Computed values

With RPBE, we obtain for interstitial boron at the coincidence interface joining Si-terminated CoSi2(111) and Ta-terminated WC-type TaN(0001) (area per solute 0.86 nm², supercell with 7:12 surface cells, rotation angle 10.9°, in-plane strains in TaN of -2.2% and -2.2%) (remark: not checked against measurements; an idealized interface, with no sites tried inside the TaN; it's nearly two separate defects in one place) a segregation energy from its most stable form, which pushes one Co off its site into an interstice, in bulk CoSi2 (negative if bound) (most stable site) of -1.09 eV.